Computed values

- short-circuited metal-insulator-metal stack (metal: Mo(110), insulator: wurtzite Al0.67Sc0.33N(0001)), 8 cation planes thick, ordered alloy with zigzag chains of the rarer cation, bcc Mo strained to fit the film, abrupt single-domain model, at the interface that the polarization points toward: r2SCAN+rVV10 (remark: not checked against measurements) interfacial separation (outermost film cations to first electrode plane) 2.59 angstrom, rumpling of the electrode's first atomic plane 0.42 angstrom, Q_Bader/A of the electrode's nearer half -3.21 e/nm², Bader atomic charge averaged over the film's outermost N atoms -2.21 e, z(outermost N) − z(outermost cations) in the film (z pointing outward) -0.32 angstrom
- a shorted capacitor of wurtzite AlN (0001) between Ti-ended TiN(111) electrodes, 10 cation planes thick, rock-salt TiN strained to fit the film, abrupt single-domain model, at the interface that the polarization points away from: r2SCAN+rVV10 (remark: not checked against measurements) interfacial separation (outermost film cations to first electrode plane) 2.62 angstrom, rumpling of the electrode's first atomic plane 0.00 angstrom, Q_Bader/A of the electrode's nearer half 5.34 e/nm², Bader atomic charge averaged over the film's outermost N atoms -2.27 e, z(outermost N) − z(outermost cations) in the film (z pointing outward) 0.58 angstrom
- a shorted capacitor of polar (Pca21) Hf0.5Zr0.5O2 (001) between W(110) electrodes, 6 cation planes thick, ordered alloy, bcc W strained to fit the film, abrupt single-domain model, polarization counted from cubic fluorite, at the interface that the polarization points away from: r2SCAN+rVV10 (remark: not checked against measurements) interfacial separation (outermost film cations to first electrode plane) 2.81 angstrom, rumpling of the electrode's first atomic plane 0.22 angstrom, Q_Bader/A of the electrode's nearer half 3.30 e/nm², Bader atomic charge averaged over the film's outermost O atoms -1.25 e, z(outermost O) − z(outermost cations) in the film (z pointing outward) 1.49 angstrom
- a shorted capacitor of tetragonal (P4mm) BaTiO3 (001) between Ru-ended RuAl(001) electrodes, 16 cation planes thick, ending in TiO2 below and BaO above, CsCl-type RuAl strained to fit the film, abrupt single-domain model, polarized away from the top interface, at the interface that the polarization points away from: r2SCAN+rVV10 (remark: not checked against measurements; the electrode is strained by up to 5.9%) interfacial separation (outermost film cations to first electrode plane) 2.56 angstrom, rumpling of the electrode's first atomic plane 0.37 angstrom, Q_Bader/A of the electrode's nearer half 0.49 e/nm², Bader atomic charge averaged over the film's outermost O atoms -1.23 e, z(outermost O) − z(outermost cations) in the film (z pointing outward) 0.34 angstrom
- short-circuited metal-insulator-metal stack (metal: Pd(111), insulator: wurtzite ZnO(0001)), 8 cation planes thick, fcc Pd strained to fit the film, abrupt single-domain model, at the interface that the polarization points toward: r2SCAN+rVV10 (remark: not checked against measurements) interfacial separation (outermost film cations to first electrode plane) 2.27 angstrom, rumpling of the electrode's first atomic plane 0.09 angstrom, Q_Bader/A of the electrode's nearer half -1.96 e/nm², Bader atomic charge averaged over the film's outermost O atoms -1.23 e, z(outermost O) − z(outermost cations) in the film (z pointing outward) -0.69 angstrom
- a shorted capacitor of polar (Pca21) Hf0.5Zr0.5O2 (001) between Ti-ended TiN(111) electrodes, 8 cation planes thick, ordered alloy, rock-salt TiN strained to fit the film, abrupt single-domain model, polarization counted from cubic fluorite, with 1/2 O removed for each outermost cation at its top interface, polarized away from the top interface, at the interface that the polarization points away from: r2SCAN+rVV10 (remark: not checked against measurements; the film became distorted at an interface) interfacial separation (outermost film cations to first electrode plane) 2.70 angstrom, rumpling of the electrode's first atomic plane 0.10 angstrom, Q_Bader/A of the electrode's nearer half 3.15 e/nm², Bader atomic charge averaged over the film's outermost O atoms -1.44 e, z(outermost O) − z(outermost cations) in the film (z pointing outward) 1.46 angstrom
- a shorted capacitor of polar (Pca21) Hf0.5Zr0.5O2 (001) between Mo(110) electrodes, 8 cation planes thick, ordered alloy, bcc Mo strained to fit the film, single domain, polarization counted from cubic fluorite, with Si in place of all the outermost cations at its top interface, polarized away from the top interface, at the interface that the polarization points toward: r2SCAN+rVV10 (remark: not checked against measurements; the film reconstructed here) interfacial separation (outermost film cations to first electrode plane) 2.57 angstrom, rumpling of the electrode's first atomic plane 0.31 angstrom, Q_Bader/A of the electrode's nearer half 0.44 e/nm², Bader atomic charge averaged over the film's outermost O atoms -1.26 e, z(outermost O) − z(outermost cations) in the film (z pointing outward) 1.10 angstrom
- tetragonal PbTiO3(001) thin film (space group P4mm) with vanadium (001) top and bottom electrodes shorted together, 17 cation planes thick, ending in PbO, bcc V strained to fit the film, abrupt single-domain model, at the interface that the polarization points away from: r2SCAN+rVV10 (remark: not checked against measurements; the electrode is strained by up to 7.9%) interfacial separation (outermost film cations to first electrode plane) 2.52 angstrom, rumpling of the electrode's first atomic plane 0.56 angstrom, Q_Bader/A of the electrode's nearer half 3.67 e/nm², Bader atomic charge averaged over the film's outermost O atoms -1.21 e, z(outermost O) − z(outermost cations) in the film (z pointing outward) 0.49 angstrom
- a shorted capacitor of wurtzite Al0.67Sc0.33N (0001) between Pt(110) electrodes, 8 cation planes thick, ordered alloy with zigzag chains of the rarer cation, fcc Pt strained to fit the film, abrupt single-domain model, at the interface that the polarization points away from: r2SCAN+rVV10 (remark: not checked against measurements; the electrode is strained by up to 6.5%) interfacial separation (outermost film cations to first electrode plane) 2.40 angstrom, rumpling of the electrode's first atomic plane 0.17 angstrom, Q_Bader/A of the electrode's nearer half 0.66 e/nm², Bader atomic charge averaged over the film's outermost N atoms -1.83 e, z(outermost N) − z(outermost cations) in the film (z pointing outward) 0.59 angstrom
- a shorted capacitor of tetragonal (P4mm) PbTiO3 (001) between Pt(001) electrodes, 17 cation planes thick, ending in PbO, fcc Pt strained to fit the film, abrupt single-domain model, with Sr in place of all the outermost cations at its top interface, polarized away from the top interface, at the interface that the polarization points toward: r2SCAN+rVV10 (remark: not checked against measurements) interfacial separation (outermost film cations to first electrode plane) 2.63 angstrom, rumpling of the electrode's first atomic plane 0.07 angstrom, Q_Bader/A of the electrode's nearer half -2.02 e/nm², Bader atomic charge averaged over the film's outermost O atoms -1.16 e, z(outermost O) − z(outermost cations) in the film (z pointing outward) -0.43 angstrom
- a shorted capacitor of polar (Pca21) Hf0.5Zr0.5O2 (001) between N-ended NbN(111) electrodes, 8 cation planes thick, ordered alloy, rock-salt NbN strained to fit the film, abrupt single-domain model, polarization counted from cubic fluorite, at the interface that the polarization points toward: r2SCAN+rVV10 (remark: not checked against measurements; an electrode reconstructed; the film reconstructed here) interfacial separation (outermost film cations to first electrode plane) 2.05 angstrom, rumpling of the electrode's first atomic plane 0.38 angstrom, Q_Bader/A of the electrode's nearer half -2.98 e/nm², Bader atomic charge averaged over the film's outermost O atoms -1.26 e, z(outermost O) − z(outermost cations) in the film (z pointing outward) 0.47 angstrom
- short-circuited Ru(0001)/Hf0.5Zr0.5O2(111)/Ru(0001) capacitor with a polar Pca2_1 film, 6 cation planes thick, ordered alloy, hcp Ru strained to fit the film, abrupt single-domain model, polarization counted from cubic fluorite, with 1/4 O removed for each outermost cation at its top interface, polarized away from the top interface, at the interface that the polarization points away from: r2SCAN+rVV10 (remark: not checked against measurements) interfacial separation (outermost film cations to first electrode plane) 2.73 angstrom, rumpling of the electrode's first atomic plane 0.13 angstrom, Q_Bader/A of the electrode's nearer half -0.54 e/nm², Bader atomic charge averaged over the film's outermost O atoms -1.26 e, z(outermost O) − z(outermost cations) in the film (z pointing outward) 0.73 angstrom
- short-circuited Ag(111)/Hf0.5Zr0.5O2(001)/Ag(111) capacitor with a polar Pca2_1 film, 8 cation planes thick, ordered alloy, fcc Ag strained to fit the film, abrupt single-domain model, polarization counted from cubic fluorite, at the interface that the polarization points away from: r2SCAN+rVV10 (remark: not checked against measurements) interfacial separation (outermost film cations to first electrode plane) 3.24 angstrom, rumpling of the electrode's first atomic plane 0.20 angstrom, Q_Bader/A of the electrode's nearer half 2.35 e/nm², Bader atomic charge averaged over the film's outermost O atoms -1.22 e, z(outermost O) − z(outermost cations) in the film (z pointing outward) 1.78 angstrom
- a shorted capacitor of wurtzite Al0.75Sc0.25N (0001) between Hf(0001) electrodes, 8 cation planes thick, ordered alloy with zigzag chains of the rarer cation, hcp Hf strained to fit the film, single domain, at the interface that the polarization points away from: r2SCAN+rVV10 (remark: not checked against measurements; an interface reacted) interfacial separation (outermost film cations to first electrode plane) 2.28 angstrom, rumpling of the electrode's first atomic plane 0.05 angstrom, Q_Bader/A of the electrode's nearer half 16.88 e/nm², Bader atomic charge averaged over the film's outermost N atoms -2.09 e, z(outermost N) − z(outermost cations) in the film (z pointing outward) 3.56 angstrom
- P4mm BaTiO3(001) slab between two RuO2-terminated SrRuO3(001) electrodes held at the same potential, 13 cation planes thick, ending in BaO, cubic perovskite SrRuO3 strained to fit the film, abrupt single-domain model, at the interface that the polarization points toward: r2SCAN+rVV10 (remark: not checked against measurements) interfacial separation (outermost film cations to first electrode plane) 1.99 angstrom, rumpling of the electrode's first atomic plane 0.05 angstrom, Q_Bader/A of the electrode's nearer half -1.66 e/nm², Bader atomic charge averaged over the film's outermost O atoms -1.19 e, z(outermost O) − z(outermost cations) in the film (z pointing outward) -0.08 angstrom
- short-circuited Ta(001)/Hf0.5Zr0.5O2(001)/Ta(001) capacitor with the film in the ferroelectric Pca2_1 phase, 8 cation planes thick, ordered alloy, bcc Ta strained to fit the film, abrupt single-domain model, polarization counted from cubic fluorite, at the interface that the polarization points away from: r2SCAN+rVV10 (remark: not checked against measurements) interfacial separation (outermost film cations to first electrode plane) 2.77 angstrom, rumpling of the electrode's first atomic plane 0.18 angstrom, Q_Bader/A of the electrode's nearer half 4.02 e/nm², Bader atomic charge averaged over the film's outermost O atoms -1.35 e, z(outermost O) − z(outermost cations) in the film (z pointing outward) 1.36 angstrom
- tetragonal BaTiO3(001) thin film (space group P4mm) with platinum (001) top and bottom electrodes shorted together, 9 cation planes thick, ending in TiO2, fcc Pt strained to fit the film, abrupt single-domain model, polarity named as it started, at the interface that the polarization points away from: r2SCAN+rVV10 (remark: not checked against measurements; the film lost most of its polarization as it relaxed) interfacial separation (outermost film cations to first electrode plane) 2.07 angstrom, rumpling of the electrode's first atomic plane 0.00 angstrom, Q_Bader/A of the electrode's nearer half 0.03 e/nm², Bader atomic charge averaged over the film's outermost O atoms -1.15 e, z(outermost O) − z(outermost cations) in the film (z pointing outward) -0.05 angstrom
- short-circuited metal-insulator-metal stack (metal: Mo(110), insulator: wurtzite AlN(0001)), 10 cation planes thick, bcc Mo strained to fit the film, abrupt single-domain model, at the interface that the polarization points toward: r2SCAN+rVV10 (remark: not checked against measurements) interfacial separation (outermost film cations to first electrode plane) 2.59 angstrom, rumpling of the electrode's first atomic plane 0.13 angstrom, Q_Bader/A of the electrode's nearer half -4.03 e/nm², Bader atomic charge averaged over the film's outermost N atoms -2.39 e, z(outermost N) − z(outermost cations) in the film (z pointing outward) -0.61 angstrom
- tetragonal KNbO3(001) thin film (space group P4mm) with iridium (001) top and bottom electrodes shorted together, 17 cation planes thick, ending in KO, fcc Ir strained to fit the film, abrupt single-domain model, at the interface that the polarization points away from: r2SCAN+rVV10 (remark: not checked against measurements) interfacial separation (outermost film cations to first electrode plane) 2.58 angstrom, rumpling of the electrode's first atomic plane 0.28 angstrom, Q_Bader/A of the electrode's nearer half 1.60 e/nm², Bader atomic charge averaged over the film's outermost O atoms -1.08 e, z(outermost O) − z(outermost cations) in the film (z pointing outward) 0.46 angstrom
- a shorted capacitor of polar (Pca21) ZrO2 (001) between Co-ended CoSi2(001) electrodes, 8 cation planes thick, fluorite-type CoSi2 strained to fit the film, abrupt single-domain model, polarization counted from cubic fluorite, at the interface that the polarization points toward: r2SCAN+rVV10 (remark: not checked against measurements; the film reconstructed here) interfacial separation (outermost film cations to first electrode plane) 1.75 angstrom, rumpling of the electrode's first atomic plane 0.00 angstrom, Q_Bader/A of the electrode's nearer half -2.12 e/nm², Bader atomic charge averaged over the film's outermost O atoms -1.28 e, z(outermost O) − z(outermost cations) in the film (z pointing outward) -0.02 angstrom
- tetragonal PbTiO3(001) thin film (space group P4mm) with rhodium (001) top and bottom electrodes shorted together, 17 cation planes thick, ending in TiO2, fcc Rh strained to fit the film, abrupt single-domain model, at the interface that the polarization points toward: r2SCAN+rVV10 (remark: not checked against measurements) interfacial separation (outermost film cations to first electrode plane) 1.89 angstrom, rumpling of the electrode's first atomic plane 0.00 angstrom, Q_Bader/A of the electrode's nearer half -0.41 e/nm², Bader atomic charge averaged over the film's outermost O atoms -1.18 e, z(outermost O) − z(outermost cations) in the film (z pointing outward) -0.23 angstrom
- MFM capacitor of tetragonal (P4mm) PbTiO3 (001) with its Co-terminated CoAl(001) top and bottom electrodes shorted, 17 cation planes thick, ending in PbO, CsCl-type CoAl strained to fit the film, abrupt single-domain model, at the interface that the polarization points away from: r2SCAN+rVV10 (remark: not checked against measurements) interfacial separation (outermost film cations to first electrode plane) 2.36 angstrom, rumpling of the electrode's first atomic plane 0.22 angstrom, Q_Bader/A of the electrode's nearer half 2.09 e/nm², Bader atomic charge averaged over the film's outermost O atoms -1.16 e, z(outermost O) − z(outermost cations) in the film (z pointing outward) 0.46 angstrom
- polar Pca2_1 HfO2(001) slab between the N faces of two MoN(0001) electrodes shorted together, 8 cation planes thick, NiAs-type MoN strained to fit the film, abrupt single-domain model, polarization counted from cubic fluorite, polarity named as it started, at the interface that the polarization points away from: r2SCAN+rVV10 (remark: not checked against measurements; the electrode is strained by up to 5.7%; the film didn't stay uniform, so its phase and any polarization are only the starting ones; an electrode reconstructed; the film reconstructed here) interfacial separation (outermost film cations to first electrode plane) 3.71 angstrom, rumpling of the electrode's first atomic plane 0.27 angstrom, Q_Bader/A of the electrode's nearer half 2.29 e/nm², Bader atomic charge averaged over the film's outermost O atoms -1.16 e, z(outermost O) − z(outermost cations) in the film (z pointing outward) 1.46 angstrom
- short-circuited Ti(0001)/Hf0.5Zr0.5O2(111)/Ti(0001) capacitor with a polar Pca2_1 film, 6 cation planes thick, ordered alloy, hcp Ti strained to fit the film, abrupt single-domain model, polarization counted from cubic fluorite, at the interface that the polarization points away from: r2SCAN+rVV10 (remark: not checked against measurements; the electrode is strained by up to 7.9%; an electrode reconstructed) interfacial separation (outermost film cations to first electrode plane) 2.98 angstrom, rumpling of the electrode's first atomic plane 1.64 angstrom, Q_Bader/A of the electrode's nearer half 4.20 e/nm², Bader atomic charge averaged over the film's outermost O atoms -1.38 e, z(outermost O) − z(outermost cations) in the film (z pointing outward) 1.49 angstrom